Simulation summary

1. antipolar o-HfO2 (Pbca), clamped to the polar phase's (011) plane at -1% biaxial strain, in its own lowest orientation: r2SCAN meta-GGA (remark: not checked against measurements) film energy relative to the polar orthorhombic phase (Pca2_1) film -19.2 meV per formula unit
2. tetragonal (P42/nmc) Hf0.5Zr0.5O2 with Ca on 3.12% of the cation sites and compensating vacancies on 1.56% of the O sites, clamped to the polar phase's (001) plane at -1% biaxial strain, in its own lowest orientation, one quasi-random Zr16Hf15CaO63 cell: r2SCAN meta-GGA (remark: the same calculation in r2SCAN+rVV10 missed its lab check) film energy relative to the polar orthorhombic phase (Pca2_1) film 40.8 meV per formula unit
3. monoclinic (P21/c) HfO2 with Ba on 3.12% of the cation sites and compensating vacancies on 1.56% of the O sites, clamped to the polar phase's (001) plane at -2% biaxial strain, in its own lowest orientation, one quasi-random Hf31BaO63 cell: r2SCAN+rVV10 (remark: not checked against measurements) film energy relative to the polar orthorhombic phase (Pca2_1) film -20.9 meV per formula unit
4. antipolar o-Hf0.5Zr0.5O2 (Pbca) with 6.25% Sc cation substitution compensated by 1.56% vacancies on the O sublattice, clamped to the polar phase's (001) plane at +3% biaxial strain, in its own lowest orientation, one quasi-random Hf15Zr15Sc2O63 cell: r2SCAN+rVV10 (remark: not checked against measurements) film energy relative to the polar orthorhombic phase (Pca2_1) film -29.3 meV per formula unit